{"compound": "tetragonal ScV2Ga4", "space_group": "I4/mmm, tetragonal", "system": "(101)-oriented surface, 12.0 Å thin film", "method": "PBEsol", "density of states within about 0.2 eV of the Fermi level [states/eV per atom]": 0.835}